Computed values

Compound & Case & Theory & Remark & Effective electron correlation energy, U_eff, of the defect in charge state 0 [eV] \\
\hline
interstitial C at the interfaces of SiO$_{2}$ with both polar surfaces of 4H-SiC & 2.1 Å into the amorphous SiO2 from interface 1, the Si face, (0001), of 4H-SiC against SiO2, bonded to 1 O at charge +2, bonded to 1 H + 1 O + 1 Si at charge -1 & HISS & one site in one model; the defect moves or rebonds away from this site; the same calculation in HSE06 missed its lab check & 3.44 \\